formula, symmetry, method, remark, formation energy [eV per atom]
MnAl2Ga, P42/mnm, MACE-MPA-0 (machine-learned potential), -, -0.22
Cs2As3, "Fmmm, #69", vdW-DF3-opt1, -, -0.49
AgTiZr, "P4/nmm, #129", TM, doubtful: it includes the strain energy of another functional's geometry, -0.05
K2RbBr3, "P1, #1", r²SCAN+D4, -, -2.08